First-principles data

DFT (r2SCAN) gives ZnIr6Rh5 [Immm] a rhodium 4d density of states at the Fermi energy per eV per rhodium atom of 1.19, an iridium 5d density of states at the Fermi energy per eV per iridium atom of 1.02 and a zinc 3d density of states at the Fermi energy per eV per zinc atom of 0.033.

DFT (r2SCAN) gives Pt6RuNb2 [C2/m] a niobium 4d density of states at the Fermi energy per eV per niobium atom of 0.50, a ruthenium 4d density of states at the Fermi energy per eV per ruthenium atom of 0.89 and a platinum 5d density of states at the Fermi energy per eV per platinum atom of 0.42.

DFT (r2SCAN) predicts that Al2Au4Zr [Pnma] has a zirconium 4d density of states at the Fermi energy per eV per zirconium atom of 0.96, a gold 5d density of states at the Fermi energy per eV per gold atom of 0.084 and an aluminum 3p density of states at the Fermi energy per eV per aluminum atom of 0.35.

DFT (r2SCAN) predicts that Mn4Mg3S8 [C2/m] has a manganese 3d density of states at the Fermi energy per eV per manganese atom of 0.21 and a sulfur 3p density of states at the Fermi energy per eV per sulfur atom of 0.20.

r2SCAN+rVV10 gives GaMgBa3 [Cmcm] a barium 5d density of states at the Fermi energy per eV per barium atom of 0.61, a gallium 4s density of states at the Fermi energy per eV per gallium atom of 0.021 and a gallium 4p density of states at the Fermi energy per eV per gallium atom of 0.70.

r2SCAN+rVV10 gives Ti4NiTe8 [C2/m] a nickel 3d density of states at the Fermi energy per eV per nickel atom of 0.67, a titanium 3d density of states at the Fermi energy per eV per titanium atom of 0.79, a tellurium 5s density of states at the Fermi energy per eV per tellurium atom of 0.009 and a tellurium 5p density of states at the Fermi energy per eV per tellurium atom of 0.17.

DFT (r2SCAN) gives D019 Cd3Mg [P6_3/mmc] a cadmium 4d density of states at the Fermi energy per eV per cadmium atom of 0.006.

DFT (r2SCAN) gives Sn3Sr7O2 [Cmmm] a strontium 4d density of states at the Fermi energy per eV per strontium atom of 0.23, a tin 5s density of states at the Fermi energy per eV per tin atom of 0.028, a tin 5p density of states at the Fermi energy per eV per tin atom of 0.74 and an oxygen 2p density of states at the Fermi energy per eV per oxygen atom of 0.014.

DFT (r2SCAN) gives Zr5Sc12Y [C2/m] an yttrium 4d density of states at the Fermi energy per eV per yttrium atom of 0.90, a scandium 3d density of states at the Fermi energy per eV per scandium atom of 0.83 and a zirconium 4d density of states at the Fermi energy per eV per zirconium atom of 1.06.

DFT (r2SCAN) predicts that Sr2MgIr3As4 [P-4m2] has a strontium 4d density of states at the Fermi energy per eV per strontium atom of 0.30, an iridium 5d density of states at the Fermi energy per eV per iridium atom of 0.73, an arsenic 4s density of states at the Fermi energy per eV per arsenic atom of 0.046 and an arsenic 4p density of states at the Fermi energy per eV per arsenic atom of 0.35.

DFT (r2SCAN) gives Sc4AsS4 [I4/m] a scandium 3d density of states at the Fermi energy per eV per scandium atom of 0.53, an arsenic 4s density of states at the Fermi energy per eV per arsenic atom of 0.001, an arsenic 4p density of states at the Fermi energy per eV per arsenic atom of 0.093 and a sulfur 3p density of states at the Fermi energy per eV per sulfur atom of 0.043.

DFT (r2SCAN) gives CuBaSi [P2_13] a barium 5d density of states at the Fermi energy per eV per barium atom of 0.44, a copper 3d density of states at the Fermi energy per eV per copper atom of 0.14 and a silicon 3p density of states at the Fermi energy per eV per silicon atom of 0.64.

r2SCAN+rVV10 gives Y4Sr2Sb3N2 [I4/mmm] a strontium 4d density of states at the Fermi energy per eV per strontium atom of 0.10, an yttrium 4d density of states at the Fermi energy per eV per yttrium atom of 0.54, an antimony 5s density of states at the Fermi energy per eV per antimony atom of 0.003, an antimony 5p density of states at the Fermi energy per eV per antimony atom of 0.053 and a nitrogen 2p density of states at the Fermi energy per eV per nitrogen atom of 0.035.

DFT (r2SCAN) gives SrCa5Au6 [Cmmm] a strontium 4d density of states at the Fermi energy per eV per strontium atom of 0.93, a calcium 3d density of states at the Fermi energy per eV per calcium atom of 0.67 and a gold 5d density of states at the Fermi energy per eV per gold atom of 0.050.

DFT (r2SCAN) predicts that Sn4AlPd3Sr2 [P-4m2] has a strontium 4d density of states at the Fermi energy per eV per strontium atom of 0.35, a palladium 4d density of states at the Fermi energy per eV per palladium atom of 0.24, an aluminum 3p density of states at the Fermi energy per eV per aluminum atom of 0.17, a tin 5s density of states at the Fermi energy per eV per tin atom of 0.054 and a tin 5p density of states at the Fermi energy per eV per tin atom of 0.47.

DFT (r2SCAN) predicts that RhS2 [Pa-3] has a rhodium 4d density of states at the Fermi energy per eV per rhodium atom of 0.90 and a sulfur 3p density of states at the Fermi energy per eV per sulfur atom of 0.27.